Task: estimate the PBEsol ΔSCF on r2SCAN+rVV10 geometries result for an O atom (in C2H6GaO; bonded to H and Ga; accepting an H bond from O, donating an H bond to O) of the adsorbed product of the step O-GaEt2* + H2O → O-GaEt(OH)* + C2H6 (earlier: GaEt3 binds at O-H and loses Et as C2H6) on hydroxylated rutile SnO2(110), with 4.7 terminal OH and 4.7 bridging OH per nm² (coverage 0.78 per nm²) (remark: its lab check passed, but had no case like this; the product may have lower forms).
Answer: BE(O 1s) relative to E_vac of the surface prior to adsorption (single-line experimental calibration) 536.49 eV and O 1s binding energy shift relative to the substrate peak 0.55 eV

Q: What does B2GP-PLYP-D3(BJ)//ωB97X-D3(BJ) give for gas-phase DEA of SiCl3(hfac) releasing the hfac⁻ anion and neutral SiCl3 (hfac: hexafluoroacetylacetonato) (remark: not checked against measurements)?
A: The thermodynamic energy threshold E_thr at 0 K is 0.19 eV.

Q: What does HSE06 ΔSCF on r2SCAN geometries give for the vacancy-Li pair (V_N–Li_Ga) in alpha-GaN (charge -1, atom: N with 3 Ga at 1.88 to 1.90 Å and 1 Li at 1.95 Å, 2.0 Å from the defect) (remark: such values missed their lab check)?
A: The N 1s core-level shift relative to the perfect crystal is -1.38 eV.

Q: What does DFT-r2SCAN give for a Ga atom (bonded to 4 O; 3.45 Å from the defect) at an O vacancy holding one H (charge +1; as H on metal; the missing O was bonded to 2 In and 2 Ga; nearest metals Ga at 2.1 Å, In at 2.2 Å, Ga at 2.4 Å, In at 2.9 Å and In at 3.4 Å) in amorphous In-Ga oxide (In:Ga = 1:1) (remark: such values missed their lab check; a learned potential made the glass; the structure isn't a minimum in HSE06)?
A: The ⁷¹Ga QCC (C_Q) is -20.2 MHz and the asymmetry η_Q of the quadrupole coupling tensor is 0.64.

Q: What does DFT-r2SCAN give for Ga on Al's site next to Y on Al's site in alpha-Al2O3 [R-3c] (charge 0, atom: O with 2 Al at 1.83 to 1.85 Å, 1 Ga at 2.04 Å and 1 Y at 2.28 Å, 2.0 Å from the defect)?
A: The O Bader charge q (ground state) is -1.56 e and the Δq_Bader(O) relative to the pristine bulk is 0.12 e.

Task: estimate the LAK on r2SCAN geometries result for an O atom (bonded to 1 In and 3 Zn; to 1 In and 2 Zn without the defect; 3.05 Å from the defect) at interstitial H (charge -1; as H on metal; nearest metals Zn at 1.5 Å, Zn at 1.8 Å, Zn at 1.9 Å, Zn at 2.9 Å and Zn at 3.4 Å) in amorphous oxide with a metal composition of In:Ga:Zn = 2:1:3 (remark: such values missed their lab check; a learned potential made the glass; usually not the lowest form at this charge; includes a lasting rearrangement of the glass).
Answer: ¹⁷O quadrupole coupling constant (C_Q) 3.05 MHz

Task: estimate the optB88-vdW//rev-vdW-DF2 result for SiHOCH(CH3)2(a) → CH3CH(CH3)O(a) + SiH(a), Ti5Si3(0001), Si/Ti termination (remark: the same calculation in rev-vdW-DF2 missed its lab check; the program warned about an electronic state; the barrier may be too low, as DFT didn't follow the whole path).
Answer: intrinsic activation energy of the surface step, from the adsorbed reactant 0.35 eV

Task: estimate the r2SCAN with HSE06 band edges result for interstitial Cl in Zn4SeS3 [P-43m] (an ordered alloy, in the growth that favours it most, with chemical potentials relative to the elements of -1.22 eV for Cl) (remark: a lower state may be missing; the guest may have taken a host atom's site; not checked against measurements).
Answer: E_form at the VBM (q = +1) 1.82 eV

Q: What does rev-vdW-DF2 give for CH3OH* → CH3O* + H* on Ru(0001) at a TMM precoverage of 2.9 nm⁻² (1.02 nm² cell, tmm: trimethylenemethane) (remark: this method missed its lab check on clean surfaces' barriers; it binds differently on the clean surface)?
A: The transition-state destabilization relative to the clean surface, both energies referenced to the gas (positive = less stable) is 0.58 eV.

Task: estimate the ωB97M-V/SMD//B3LYP-D4 result for the aqueous oxidation of the Cd-Te bond of Cd(OH)(H2O)2-TeH (a cluster model of CdTe) by Br2 (3 further explicit waters, etchant at 1 mol/L, multistep oxidation) (remark: this method missed its lab check; a structure keeps a stray imaginary mode; includes the metal's uptake of water; the metal may hold too few waters).
Answer: electronic energy of the pre-reaction complex with respect to the separated reactants -71.3 kJ mol⁻¹, electronic energy of the first intermediate relative to the separated reactants (with the bond whole and no new group other than water on the metal) -168.8 kJ/mol, electronic energy of the second intermediate relative to the separated reactants (with the bond whole and no new group other than water on the metal after the oxidant has split) -203.4 kJ/mol, electronic energy of the third intermediate relative to the separated reactants (with the bond whole and no new group other than water on the metal after the oxidant has split) -239.6 kJ/mol and electronic energy of the post-reactive complex measured from the reactants at infinite separation -287.3 kJ mol⁻¹

Task: estimate the DFT-r2SCAN result for an O atom (bonded to 4 In; 3.56 Å from the defect) at an O vacancy holding one H (charge -1; as H on metal; the missing O was bonded to 1 In and 2 Ga; nearest metals Ga at 1.9 Å, Ga at 2.0 Å, In at 2.3 Å, In at 3.0 Å and Zn at 3.5 Å) in amorphous oxide with a metal composition of In:Ga:Zn = 2:1:1 (remark: not checked against measurements; a learned potential made the glass; it may ionize in a larger cell; metals trap two of the electrons, and in HSE06 such forms are almost never as stable as charge +1; without the cell's charged background, about 0.2 eV higher per unit of positive charge; with the core hole its sign may differ).
Answer: initial-state O 1s core-level binding energy shift relative to the O average in the defect-free film 0.01 eV and initial-state chemical shift of the O 1s XPS binding energy from the same atom's defect-free value -0.25 eV

Q: What does PBEsol on rescaled r2SCAN geometries give for diffusion of interstitial C in RhSi (rhodium silicide) [Pnma, #62] (remark: not checked against measurements)?
A: The classical energy barrier to three-dimensional migration (no ZPE) is 1.21 eV and the energy barrier to diffusion in 3D with zero-point vibrational energy from r2SCAN is 1.18 eV.

Task: estimate the B3LYP-D4/C-PCM result for the first intermediate formed when aqueous H3PO4 cleaves the Si-N bond of the silicon nitride model cluster SiF3-NHSiH3 (3 further explicit waters, etchant at 1 mol/L, associative path; at this point: adduct).
Answer: angle between the newly formed bond and the leaving-group bond 91 °

Q: What does DFT-r2SCAN give for P on Ge's site next to interstitial F in zinc-blende SiGe [F-43m] (an ordered alloy, charge 0, C3v symmetry, local vibrational mode: the 2nd highest of 5, 2-fold degenerate)?
A: The harmonic vibrational wavenumber is 434 1/cm and the harmonic mode frequency ω (64-site supercell, Brillouin zone sampled at one point) is 438 1/cm.

Task: estimate the DFT-r2SCAN result for an H atom (of a hydroxyl; nearest O at 1.032 and 1.50 Å; its O has Zn at 1.90 Å (which has 4 O), Zn at 1.95 Å (4 O), Zn at 2.03 Å (5 O)) at interstitial H (charge +1; as a hydroxyl; nearest metals Zn at 2.3 Å, Zn at 2.4 Å, Zn at 2.5 Å, Ga at 2.6 Å and In at 2.9 Å) in amorphous InGaZnO4 generated with a cooling rate of 3 K/ps (remark: such values missed their lab check, which had only other elements; a learned potential made the glass; includes a lasting rearrangement of the glass).
Answer: ²H quadrupole coupling constant C_Q 0.128 MHz and asymmetry η_Q of the quadrupole coupling tensor 0.07

Task: estimate the r2SCAN ΔSCF on r2SCAN+rVV10 geometries result for a surface Si atom (bonded to 3 O, and to O of the adsorbate; 1.5 Å below the adsorbate-free surface's top heavy atom) beside reacted NO (turned into CH3NO (with CH3 from the slab, on Si)) on amorphous SiO2 bearing 4.1 silicon-bound CH3 groups per square nanometer (areal coverage of 0.69 per square nanometer) (remark: its lab check passed, but had no case like this; one small patch, and a learned potential made the glass; other products may be lower).
Answer: BE(Si 2p3/2) relative to E_vac of the surface prior to adsorption (single-line experimental calibration) 108.13 eV, Si 2p3/2 binding energy shift relative to the substrate peak 0.04 eV, initial-state term of ΔE_B(Si 2p3/2) relative to the substrate line -0.03 eV and final-state component of the Si 2p3/2 CLS (referenced to the substrate line) 0.07 eV

Task: estimate the LAK on r2SCAN geometries result for ZnTe (space group F-43m) doped with As to 1.1×10²¹ cm⁻³ (6.25% substitution of Te) (ordered neutral dopants, r2SCAN+rVV10 lattice parameters of the pristine host, spin-orbit coupling neglected) (remark: not checked against measurements).
Answer: Fermi-surface band velocity as a fraction of the undoped band's, corrected for folding by the dopant superlattice 0.99, retained spectral weight (unfolded band, Fermi surface) 87 %, As band character at E_F 9.0 % and projection of the pristine host band onto the atom the dopant replaces, at the Fermi surface 5.1 %

Task: estimate the rev-vdW-DF2//r2SCAN+rVV10 result for the reaction Ga(C2H5)3(g) → Ga(C2H5)2* + C2H5* (dissociative adsorption; Ga(C2H5)2 goes to the As atom and C2H5 to the In atom) at two bonded surface atoms (bare In and bare As) on clean InAs (110) facet (1.57 nm² supercell) (remark: r2SCAN+rVV10 missed its lab check on barriers; a higher saddle may lie on the way; a lower path may exist).
Answer: transition-state energy relative to the adsorbed state 0.51 eV, transition-state energy relative to the separated reactants -0.58 eV, E_a,rev 0.54 eV and overall kinetic barrier (largest cumulative energy climb between any state and a later one) 0.51 eV

Task: estimate the DFT (LDA) result for rock-salt SrO with 1 Be for Sr in 16 formula units (stress-free) (remark: not checked against measurements).
Answer: E − [0.937 E(rs-SrO) + 0.063 E(wz-BeO)] 124.8 meV per formula unit

Q: What does HSE06 on r2SCAN geometries give for Zn2SnO4 (P4122) with 12.5% W substitution for Sn (1.5×10²¹ cm⁻³) (periodic charge-neutral doping, pristine r2SCAN lattice constants, SOC not included) (remark: not checked against measurements; other states lie between the host-like edges)?
A: The calculated gap between occupied and unoccupied bands of the doped supercell at the sampled k-points is 0.271 eV.

Task: estimate the HSE06 ΔSCF on r2SCAN+rVV10 geometries result for a surface O atom (bonded to 2 H and Zn; donating 2 H bonds to O; 0.6 Å above the adsorbate-free surface's top heavy atom) beside reacted Si2Cl6 (split into Cl5Si2 (on O) and Cl (on Zn)) on hydroxylated wurtzite ZnO(0001) with a bridging OH density of 5.6 × 10¹⁴ cm⁻² (areal coverage of 0.92 per square nanometer) (remark: its lab check passed, but had no case like this; the slab has an unscreened polarization field; the slab's own field lowers the top's lines by roughly 0.2 eV against the substrate's; other products may be lower).
Answer: BE(O 1s) relative to E_vac of the surface prior to adsorption (single-line experimental calibration) 535.96 eV and O 1s binding energy shift relative to the substrate peak 2.84 eV

Q: What does r2SCAN on HSE06 geometries give for the N-Ga pair (N_O–Ga_In) in c-In2O3 (charge +2, spin 1/2, on the In site with 6 O at a mean 2.19 Å, about C1 symmetry, nucleus: O with 1 Ga at 2.05 Å and 3 In at 2.16 to 2.20 Å, 2.92 Å from the atom with the most spin) (remark: in a test radical the isotropic part was over 25% off the all-electron value)?
A: The isotropic ¹⁷O hyperfine constant A_iso is -9.03 MHz and the anisotropic part b of the ¹⁷O hyperfine interaction (A∥ = a_iso + 2b) is -3.95 MHz.

Task: estimate the r2SCAN+rVV10 result for beryllium- and germanium-codoped wurtzite GaN, with 12.5% and 12.5% of cation sites occupied, respectively (fully relaxed, single Ga36Be6Ge6N48 SQS) (remark: not checked against measurements).
Answer: k_t^2 1.0 %

Task: estimate the r2SCAN-D4//ωB97X-D3(BJ) result for the gas-phase dissociative ionization e⁻ + SeCl(SMe) → SeCl + SMe⁺ (rearranged) + 2 e⁻ (remark: not checked against measurements).
Answer: thermodynamic energy threshold E_thr at 0 K 10.44 eV